Simulation summary

- Ta [Im-3m], Ta-site Hf at the energy barrier top for 1/2[1-11] shear on (110): PBEsol on r²SCAN geometries (remark: not checked against measurements) E_seg at the site nearest the fault plane, negative for binding -0.217 eV
- Ni(111) + 9.6 S/nm² (adsorbed on the bare surface), surface area of 0.62 nm² per cell: r²SCAN+rVV10 (remark: a rebuilt layer, which a real surface needn't reach; from a provisional projection; its electronic state is in doubt) mean ICOHP of the intact Ni–Ni back bonds before modification, for surface Ni bonded to 1 S of the added atoms -1.03 eV, bond-averaged ICOHP for intact back bonds from surface Ni with 1 added S to neighboring Ni, after modification -0.98 eV
- SiCH3* on Si-terminated PtSi(011) (setting with b < a < c): optB88-vdW//rev-vdW-DF2 (remark: the same calculation in rev-vdW-DF2 missed its lab check) E_form (ref. CH4(g), SiH4(g), H2(g)) -0.13 eV
- H-terminated Si(001)-(2×1) except at the reaction site, reaction SiH2Cl* + H* → SiH2* + HCl(g) (elimination from an adsorbed fragment; the group's Cl leaves with the other site's H) at the two atoms of one dimer (Ge-SiH2Cl and Ge-H), A = 2.36 nm² per surface cell: RPBE//r²SCAN+rVV10 (remark: not checked against measurements; the path's product lies well above the lowest) ΔE to the non-interacting products (reaction energy) 2.46 eV, ΔE_rxn (adsorbed products, before desorption) 2.47 eV, desorption energy of the volatile product -0.01 eV